Sn-doped rutile GeO2 (P42/mnm) with 6.25% of the Ge sites substituted (2.2×10²¹ cm⁻³), periodic array of neutral dopants, at the undoped r2SCAN lattice, site symmetry mmm / DFT-r2SCAN (remark: not checked against measurements) / interatomic distance from Sn averaged over its first nearest neighbors (1NN) 2.001 angstrom / smallest interatomic separation between Sn and its nearest neighbors (NN) 1.997 angstrom / maximum nearest-neighbour distance of Sn 2.010 angstrom / Sn displacement from the substitutional site 0.00 angstrom / mean nearest-neighbour distance at the substitution site in the pristine host 1.888 angstrom